Simulation summary

## 2H-MoS2 (P63/mmc), Se on S's site next to interstitial H, 2H polytype, at the measured lattice, charge -1
r2SCAN results
q_Bader(S) averaged over 2 atoms 2.5 Å from the defect center: -0.64 e
q_Bader(S) averaged over 2 atoms 2.6 Å from the defect center: -0.64 e
Bader partial charge q on one sulfur atom lying 2.9 Å from the defect center: -0.43 e
q_Bader(Mo) averaged over 2 atoms 3.1 Å from the defect center: 1.19 e
q_Bader(S) averaged over 2 atoms 3.6 Å from the defect center: -0.63 e
Bader partial charge q on one molybdenum atom lying 4.0 Å from the defect center: 1.19 e